DFT results

## Zn(NH₃)₂Se₄ in P2₁, No. 4
r²SCAN+rVV10 results
bulk over shear modulus: 1.79
longitudinal sound speed: 3.01 km/s
transverse sound speed: 1.70 km/s
mean sound speed: 1.89 km/s
Debye temperature: 231 K
minimum lattice thermal conductivity: 0.60 W/(m K)

## BaMg₁₁Ag in C2/m, No. 12
r2SCAN results
remark: metallic, and in good metals electrons carry most of the heat
bulk over shear modulus: 1.81
longitudinal sound speed: 4.89 km/s
transverse sound speed: 2.76 km/s
mean sound speed: 3.07 km/s
Debye temperature: 315 K
minimum lattice thermal conductivity: 0.69 W/(m K)

## AgZn2AlTe4 in I-42m
r²SCAN+rVV10 results
bulk over shear modulus: 2.45
longitudinal sound speed: 3.79 km/s
transverse sound speed: 1.95 km/s
mean sound speed: 2.18 km/s
Debye temperature: 211 K
minimum lattice thermal conductivity: 0.45 W/(m K)

## La₃Mg₇Cu₄ in C2/m, No. 12
r2SCAN results
remark: metallic, and in good metals electrons carry most of the heat
bulk over shear modulus: 3.89
longitudinal sound speed: 3.86 km/s
transverse sound speed: 1.69 km/s
mean sound speed: 1.91 km/s
Debye temperature: 201 K
minimum lattice thermal conductivity: 0.51 W/(m K)